Calculated properties

Crystal, Case, Functional, "Shortest H–W distance between the molecule and the surface (H in the molecule, W in the surface) [Å]", "Shortest Si–W distance between the molecule and the surface (Si in the molecule, W in the surface) [Å]", Height of the precursor Si atom above the topmost heavy atom of the undisturbed layer [Å], net charge of the adsorbed molecule by Bader charge analysis [e]
bare W(110), "bis(diethylamino)silane adsorbed on a full inhibitor layer of (dimethylamino)trimethylsilane (bound by SiMe3(NMe2) → SiC5H14N* + ½ H2; 2.0 per nm²), less one molecule per cell,, 1.48 nm² cell", r²SCAN+rVV10, 1.82, 2.49, -2.7, -0.73